First-principles data

Crystal & System & Method & Remark & Thermochemical reaction threshold ΔE(0 K) [eV] \\
\hline
gas-phase dissociative electron attachment e⁻ + InMe2(SiCl3) → InMe2 + SiCl3⁻ & - & r²SCAN-D4//ωB97X-D3(BJ) & not checked against measurements & -0.13 \\
the gas-phase dissociative ionization e⁻ + SiF3O → SiOF2⁺ + F + 2 e⁻ & - & ωB97M-V//ωB97X-D3(BJ) & not checked against measurements & 15.74 \\
gas-phase dissociative ionization e⁻ + PH2Ph → PH2 + Ph⁺ + 2 e⁻ & - & r²SCAN-D4//ωB97X-D3(BJ) & not checked against measurements & 11.44 \\
gas-phase dissociative ionization e⁻ + Ta(NtBu)(NH2) → Ta(NH2)⁺ + NtBu + 2 e⁻ & - & B2GP-PLYP-D3(BJ)//ωB97X-D3(BJ) & not checked against measurements; spin-contaminated; a ground state's spin is unsure & 13.04 \\
gas-phase dissociative electron attachment e⁻ + ZnMe(SMe) → Zn(SMe) + CH3⁻ & - & PBE0-D3(BJ)//ωB97X-D3(BJ) & not checked against measurements & 3.06 \\
the gas-phase dissociative ionization e⁻ + CH2=CHCN → C2H3 + CN⁺ + 2 e⁻ & parent molecule: acrylonitrile & r²SCAN-D4//ωB97X-D3(BJ) & - & 19.40 \\
WF3Cl2 + Cl⁺ + 2e⁻ channel in the electron ionization of gas-phase WF3Cl3 & - & ωB97M-V//ωB97X-D3(BJ) & not checked against measurements & 15.43 \\
gas-phase dissociative electron attachment e⁻ + TiEtCl → TiEt⁻ + Cl & - & PBE0-D3(BJ)//ωB97X-D3(BJ) & not checked against measurements & 4.39 \\
gas-phase dissociative ionization e⁻ + V(vinyl)Cl3 → V(vinyl)Cl2⁺ + Cl + 2 e⁻ & - & r²SCAN-D4//ωB97X-D3(BJ) & not checked against measurements; a ground state's spin is unsure & 11.51 \\
gas-phase dissociative electron attachment e⁻ + SiEt(NMe2)2 → SiEt(NMe2)⁻ + NMe2 & - & PBE0-D3(BJ)//ωB97X-D3(BJ) & not checked against measurements & 2.27 \\
gas-phase dissociative electron attachment e⁻ + ZrF4(py) → ZrF3(py)⁻ (rearranged) + F & py: pyridine & r²SCAN-D4//ωB97X-D3(BJ) & not checked against measurements & 4.93 \\
I-loss channel forming CF2I⁻ in DEA to gaseous CF2I2 & - & PBE0-D3(BJ)//ωB97X-D3(BJ) & not checked against measurements & -0.31 \\
reaction La(SiH3)Cl2(g) + e⁻ → La(SiH3)Cl⁺(g) + Cl(g) + 2e⁻ & - & r²SCAN-D4//ωB97X-D3(BJ) & not checked against measurements & 11.04 \\
gas-phase dissociative ionization e⁻ + Nb(NtBu)(NEt2)3 → Nb(NEt2)3 + NtBu⁺ (rearranged) + 2 e⁻ & - & ωB97M-V//ωB97X-D3(BJ) & not checked against measurements & 11.60 \\
gas-phase dissociative ionization e⁻ + TaEtCl4 → TaCl4⁺ + C2H5 + 2 e⁻ & - & r²SCAN-D4//ωB97X-D3(BJ) & not checked against measurements & 9.14 \\
gas-phase dissociative electron attachment e⁻ + S(OH)(OiPr) → S(OH)⁻ + OiPr & - & B2GP-PLYP-D3(BJ)//ωB97X-D3(BJ) & not checked against measurements & 1.26 \\
gas-phase negative ion formation via e⁻ + TiCl3I → TiCl3 + I⁻ & - & B2GP-PLYP-D3(BJ)//ωB97X-D3(BJ) & not checked against measurements & -0.20 \\
reaction TiF(NH3)(g) + e⁻ → Ti(NH3)⁺(g) + F(g) + 2e⁻ & - & CCSD(T)//ωB97X-D3(BJ) & not checked against measurements; a ground state's spin is unsure & 11.47 \\
the gas-phase dissociative ionization e⁻ + Ir(CO)3(NO) → Ir(CO)3⁺ + NO + 2 e⁻ & - & r²SCAN-D4//ωB97X-D3(BJ) & not checked against measurements & 10.33 \\
gas-phase ion-pair formation e⁻ + ZrF4(thf) → ZrF4⁻ + THF⁺ + e⁻ & thf: tetrahydrofuran & ωB97M-V//ωB97X-D3(BJ) & not checked against measurements & 9.67 \\
gas-phase negative ion formation via e⁻ + InF2I → InF2 + I⁻ & - & PBE0-D3(BJ)//ωB97X-D3(BJ) & not checked against measurements & -0.40 \\
gas-phase negative ion formation via e⁻ + TaCl3 → TaCl2 + Cl⁻ & - & ωB97M-V//ωB97X-D3(BJ) & not checked against measurements; a ground state's spin is unsure; spin-contaminated & 1.38 \\
gas-phase negative ion formation via e⁻ + IrH(CO)2 → Ir(CO)2 + H⁻ & - & ωB97M-V//ωB97X-D3(BJ) & not checked against measurements; includes a large, rough spin-orbit shift & 1.90 \\
gas-phase dissociative electron attachment e⁻ + MoCpCl → MoCl⁻ + Cp & - & CCSD(T)//ωB97X-D3(BJ) & not checked against measurements; a ground state's spin is unsure & 2.81 \\
reaction GeH(CF3)(g) + e⁻ → GeH(g) + CF3⁺(g) + 2e⁻ & - & r²SCAN-D4//ωB97X-D3(BJ) & not checked against measurements & 11.62 \\
reaction SbO2(OH)(g) + e⁻ → SbO(OH)⁺(g) + O(g) + 2e⁻ & - & r²SCAN-D4//ωB97X-D3(BJ) & not checked against measurements & 12.03 \\
reaction AlH2F(g) + e⁻ → AlHF⁺(g) + H(g) + 2e⁻ & - & r²SCAN-D4//ωB97X-D3(BJ) & not checked against measurements & 11.31 \\
gas-phase negative ion formation via e⁻ + NbBr4 → NbBr3 + Br⁻ & - & r²SCAN-D4//ωB97X-D3(BJ) & not checked against measurements & 0.32 \\
gas-phase dissociative electron attachment e⁻ + RuCp → Ru + Cp⁻ & - & B2GP-PLYP-D3(BJ)//ωB97X-D3(BJ) & not checked against measurements; an atom's spin-orbit lowering may be too small & 1.59 \\
Br-loss channel forming Ru(CO)3⁻ in DEA to gaseous RuBr(CO)3 & - & r²SCAN-D4//ωB97X-D3(BJ) & not checked against measurements & 1.03 \\
gas-phase ion-pair formation e⁻ + CF3C≡CF → CF3⁺ + C2F⁻ + e⁻ & parent molecule: tetrafluoropropyne & ωB97M-V//ωB97X-D3(BJ) & not checked against measurements & 11.14 \\
polar dissociation of an isolated BCl3(OH2) molecule to BCl2(OH2)⁺ and Cl⁻ by electron impact & - & PBE0-D3(BJ)//ωB97X-D3(BJ) & not checked against measurements & 7.10 \\